DFT results

We ran HSE06 on Ag<sub>2</sub>PbSiO<sub>4</sub> (No. 82) and found that its theoretical direct band gap is 2.765 eV.
When TaCu<sub>5</sub> (No. 65) is calculated with PBEsol, the DOS near E<sub>F</sub> (about ±0.2 eV) is 0.614 states/eV per atom, the polycrystalline shear modulus in the Voigt-Reuss-Hill approximation is 50.16 GPa, the Hill Young's modulus E<sub>H</sub> is 137.5 GPa, the isotropic Poisson ratio (VRH) is 0.370, the longitudinal sound velocity v<sub>l</sub> (polycrystalline) is 4.709 km s⁻¹ and the aggregate shear-wave velocity V<sub>S</sub> is 2.137 km s⁻¹.